DFT results

- tungsten (110) surface with an ordered (2×1) oxygen adlayer in three-fold hollows at half-monolayer coverage, tricarbonyl(trimethylenemethane)ruthenium adsorbed on a full inhibitor layer of (dimethylamino)trimethylsilane (bound by SiMe3(NMe2) → SiC3H9* + C2H6N*; 1.2 per nm²), 1.70 nm² supercell, gas pressure 10 Pa: transition-state theory on r2SCAN+rVV10 (remark: not checked against measurements; the inhibitors move aside, over an unknown barrier; with estimated vibrations) log10 of the equilibrium fractional coverage by the intact molecule, ignoring reactions (250 °C) -7.1